First-principles data

PBE0-D3(BJ)//ωB97X-D3(BJ) predicts that the gas-phase dissociative ionization e⁻ + GeH2MeCl → GeHMeCl⁺ + H + 2 e⁻ (remark: not checked against measurements) has a thermochemical threshold energy at 0 K of 10.80 eV. B2GP-PLYP-D3(BJ)//ωB97X-D3(BJ) gives the gas-phase dissociative ionization e⁻ + AlH3(NMe3) → AlH2(NMe3) + H⁺ + 2 e⁻ (remark: not checked against measurements) a thermochemical threshold energy at 0 K of 17.27 eV. B2GP-PLYP-D3(BJ)//ωB97X-D3(BJ) predicts that the gas-phase dissociative electron attachment e⁻ + H2NCH2CH2NH2 → NH2CHCH2NH2 + H⁻ (parent molecule: ethylenediamine) (remark: not checked against measurements) has a thermochemical threshold energy at 0 K of 3.23 eV. CCSD(T)//ωB97X-D3(BJ) gives the gas-phase dissociative electron attachment e⁻ + BH3(NCMe) → BH2(NCMe) + H⁻ (NCMe: acetonitrile) (remark: not checked against measurements) a thermochemical threshold energy at 0 K of 2.55 eV.